Computed values

At the DFT-r2SCAN level, an O atom (bonded to 2 In and 2 Zn; 2.72 Å from the defect) at interstitial H (charge -1; as H on metal; nearest metals Zn at 1.6 Å, Zn at 1.7 Å, Zn at 2.9 Å, Zn at 3.1 Å and In at 3.3 Å) in a-InGaZnO$_4$ at a low density of 5.53 g/cm³ (remark: not checked against measurements; a learned potential made the glass; usually not the lowest form at this charge; without the cell's charged background, about 0.2 eV higher per unit of positive charge; with the core hole its sign may differ) shows an initial-state O 1s binding-energy shift (relative to its element's mean in the defect-free film) of 0.28 eV and an initial-state O 1s binding-energy shift (relative to the same atom without the defect) of -0.23 eV.